| crystal | symmetry | functional | a-axis length [angstrom] | c-axis lattice parameter [angstrom] |
|---|---|---|---|---|
| Y₃ScO₆ | No. 146 | GGA-PBE | 5.696 | 14.92 |